Li3MnFeO6 in C2 by r2SCAN+U => average on-site plus induced spin moment μs per Mn 3 Bohr magnetons, average on-site plus induced spin moment μs per Fe 3 Bohr magnetons
Cs2CrH5 in P4/mmm by r2SCAN => average on-site plus induced spin moment μs per Cr 3.05 Bohr magnetons